[HSE06] defect chalcopyrite zinc thiogallate: Nv*K* (electrons, HSE06) = 1, minimum eigenvalue of the electron effective mass tensor at the HSE06 level = 0.24 m0, HSE06 electron effective mass along the heaviest direction = 0.28 m0, smallest HSE06-calculated vertical energy difference between the electron band and the next band near the CB edge = 0.78 eV, assured electron complexity factor (HSE06) = 1, assured electron density-of-states effective mass (HSE06) = 0.24 m0
[r2SCAN+DMFT at 600 K with a fixed double counting] Heusler TiMnCo2 in Fm-3m, double counting: fixed, bands: r2scan, kelvin: 600, wavelength: 5000: Eg from paramagnetic DMFT optics = 0.0 eV, DMFT reflectance at 5000 nm = 81 %, α(5000 nm) from DMFT = 24.2 per μm, DMFT optical spectral weight below 0.5 eV relative to band theory = 48 %, share of incident solar energy absorbed by a flat surface in DMFT = 37 %, DMFT luminous transmittance of a 10 nm thick metallic film = 13 %